First-principles data

## KTaWO6 in R3m, #160
DFT (r2SCAN) results
ρ: 6.93 g/cm^3
atomisation energy per atom: 6.39 eV per atom

## Ba5Zr3Ti2O15 in R-3m, #166
DFT (r2SCAN) results
remark: without LO-TO splitting
maximum zone-center phonon frequency (no LO-TO splitting): 795 cm^-1

## Zr3N in P6_3/mmc, #194
DFT (r2SCAN) results
volume per atom: 18 Å3/atom

## LiScS2 in R-3m, #166
DFT (r2SCAN) results
formation enthalpy: -2.0 eV per atom

## Li2CaPb in Fm-3m, #225
r2SCAN+rVV10 results
formation enthalpy: -0.5 eV per atom

## Ti5Mo9P7 in P-6, #174
DFT-PBEsol results
ρ: 7.27 g/cm^3
density of states at the Fermi level: 0.91 per eV per atom

## delafossite CuRhO2 in R-3m
DFT (r2SCAN) results
clamped-ion dielectric permittivity ε(∞): 9.72
frequency of the lowest-lying optic mode at the zone centre: 138 cm^-1
highest zone-centre phonon wavenumber with the longitudinal-optical (LO) correction: 720 cm^-1
mean infrared-active phonon frequency: 492 cm^-1

## AgBiS2 in R-3m, #166
DFT (r2SCAN) results
net spin moment: 0.0 μB/atom

## InSeCl in P2_1/m, #11
r2SCAN+rVV10 results
volume per atom: 27 Å3/atom

## Na3Al(PO4)2 in R3, #146
DFT-PBEsol results
ρ: 3.04 g/cm^3

## Cs4MnZr2Cl12 in R-3m, #166
a learned potential, Reuss's bound at 300 K, on a structure that the potential relaxed and DFT didn't results
MLIP-predicted bulk modulus (Reuss average) at 300 K: 11.8 GPa

## RaSr2Ca in Fm-3m, #225
DFT (r2SCAN) results
energy relative to competing phases: 38 meV per atom
density of states at the Fermi level: 0.91 per eV per atom

## K2TeCl6 in P21/c
r2SCAN+rVV10 results
net spin moment: 0.0 μB/atom

## Hg2MoO4 in P2/c, #13
r2SCAN+rVV10 results
effective mass of electrons: 0.73 m_e

## BaAg2Te2 in Pnma
r2SCAN+rVV10 results
formation enthalpy: -0.9 eV per atom

## WO2Br2 in Fmm2, #42
r2SCAN+D4 results
net spin moment: 0.0 μB/atom

## CaCoO3 in Cmcm, #63
DFT (r2SCAN) results
remark: the magnetic order is undecided
maximum on-site magnetic moment: 0.66 μB
magnetization: 0.24 T
unsigned degree of spin polarisation at E_F: 100 %
ferromagnetic stabilization energy relative to the lowest competing magnetic order: 3 meV per magnetic atom

## CaGa4O7 in C2/c
hybrid DFT (HSE06) results
calculated minimum direct band gap: 4.52 eV

## IrI2F2 in Cmmm, #65
rev-vdW-DF2 results
formation enthalpy: -0.9 eV per atom

## NiSi2P3 in Imm2, #44
PBEsol, Reuss's bound at 300 K results
PBEsol Reuss bulk modulus K_R at 300 K: 111.5 GPa

## Y(NH2)3 in P2_1/c, #14
hybrid DFT (HSE06) results
calculated minimum direct band gap: 4.07 eV

## Ga2O3 in Cc, #9
DFT (r2SCAN) results
highest piezoelectric coupling k² for thickness-longitudinal vibration: 6.1 %
maximum longitudinal piezoelectric coefficient d_33: 11.0 pC/N
maximum longitudinal piezoelectric constant e_33: 0.92 C/m2
maximum effective transverse piezoelectric coefficient e31,f: 0.60 C/m2
maximum longitudinal piezoelectric voltage coefficient: 109.6 mV m/N
maximum energy harvesting figure of merit e31,f²/ε: 5.8 GPa

## R-phase BiFeO3
r2SCAN+U results
net spin moment: 0.0 μB/atom
measured: BiFeO3 (perovskite): saturation moment per atom 0.01 μB (in a saturating field, 5 K, weak ferromagnetism of canted antiferromagnet, epitaxial film, SQUID magnetometry)

## Cs2Al2As2O7 in P-3m1, #164
a calculation of effective masses (r2SCAN on HSE06's structure, without spin-orbit coupling) results
remark: or more
effective hole mass m_h* along the direction of largest mass: 50 m_e